First-principles data

Ti2Ge (space group I4/mcm, tetragonal); r2SCAN meta-GGA; shear modulus 100 GPa; tensile modulus 242 GPa